Calculated properties

RPBE gives the (110) surface of BaMnAu2 (P4/mmm) (7.3 Å film) (remark: doubtful: it includes the strain energy of another functional's geometry) a surface energy of 0.15 J/m^2.

PBE+D3(BJ) gives the (110) facet of beta-gallium oxide (12.0 Å thick) (remark: doubtful: it includes the strain energy of another functional's geometry) a surface energy of 1.78 J/m^2.

PBE predicts that the (11-20) facet of β-potassium bismuth sulfide (10.4 Å thick) has a surface energy of 0.42 J/m^2.

PBE gives the (11-20) facet of trigonal lithium niobate (10.4 Å thick) a surface energy of 0.91 J/m^2.